DFT results

r2SCAN predicts that Ti-site vacancy in a-Ti42C17N41 (mean over sites) (remark: not checked against measurements; a learned potential made the glass; sites were chosen for an easy hop of the host's atom) has an E_f (vs. bulk Ti) of 3.78 eV. r2SCAN+rVV10//rev-vdW-DF2 gives atomic W adsorbed on W(110) (remark: the same calculation in rev-vdW-DF2 missed its lab check) a formation energy relative to the W bulk phase of 1.36 eV.